DFT results

r²SCAN predicts that Mg2GeO4 (magnesium orthogermanate) (Imma, No. 74) has an electric field gradient (EFG) Vzz at germanium nuclei of -10.1 ×10²¹ V/m², an EFG asymmetry parameter η at the Ge site of 0.29, an abs(CQ) for Ge of 47.8 MHz and a max. NQR freq. (Ge) of 7.92 MHz.

r2SCAN+rVV10 gives NaIn5I6 (C2/m, No. 12) an electric field gradient (EFG) Vzz at sodium nuclei of 0.26 ×10²¹ V/m², an EFG asymmetry parameter η at the Na site of 0.11, an abs(CQ) for Na of 0.645 MHz and a max. NQR freq. (Na) of 0.323 MHz.

r2SCAN+rVV10 gives TlBaVSe4 (P21/m, No. 11) an electric field gradient (EFG) Vzz at vanadium nuclei of -1.36 ×10²¹ V/m², an EFG asymmetry parameter η at the V site of 0.20, an abs(CQ) for V of 1.71 MHz and a max. NQR freq. (V) of 0.365 MHz.

r²SCAN predicts that Sr2Au6InAl (C2/m, No. 12) has an electric field gradient (EFG) Vzz at strontium nuclei of 1.77 ×10²¹ V/m², an EFG asymmetry parameter η at the Sr site of 0.27, an abs(CQ) for Sr of 13.1 MHz, a max. NQR freq. (Sr) of 2.16 MHz, an electric field gradient (EFG) Vzz at indium nuclei of 8.39 ×10²¹ V/m² and an EFG asymmetry parameter η at the In site of 0.72.

r²SCAN predicts that ZrNi4Ru (F-43m, No. 216) has an electric field gradient (EFG) Vzz at zirconium nuclei of 0.00 ×10²¹ V/m², an electric field gradient (EFG) Vzz at nickel nuclei of 0.20 ×10²¹ V/m², an EFG asymmetry parameter η at the Ni site of 0.00, an abs(CQ) for Ni of 0.776 MHz, a max. NQR freq. (Ni) of 0.388 MHz and an electric field gradient (EFG) Vzz at ruthenium nuclei of 0.00 ×10²¹ V/m².

r2SCAN+rVV10 predicts that AcSBr (P21/c, No. 14) has an electric field gradient (EFG) Vzz at actinium nuclei of -11.3 ×10²¹ V/m², an EFG asymmetry parameter η at the Ac site of 0.67, an electric field gradient (EFG) Vzz at sulfur nuclei of -1.09 ×10²¹ V/m², an EFG asymmetry parameter η at the S site of 0.32, an abs(CQ) for S of 1.83 MHz and a max. NQR freq. (S) of 0.932 MHz.

r²SCAN predicts that Rb3YF6 (I4/mmm, No. 139) has an electric field gradient (EFG) Vzz at yttrium nuclei of 4.83 ×10²¹ V/m² and an EFG asymmetry parameter η at the Y site of 0.00.

r²SCAN gives HfFe4P12 (Im-3, No. 204) an electric field gradient (EFG) Vzz at hafnium nuclei of 0.00 ×10²¹ V/m², an electric field gradient (EFG) Vzz at iron nuclei of 4.48 ×10²¹ V/m², an EFG asymmetry parameter η at the Fe site of 0.00, an electric field gradient (EFG) Vzz at phosphorus nuclei of -6.12 ×10²¹ V/m² and an EFG asymmetry parameter η at the P site of 0.59.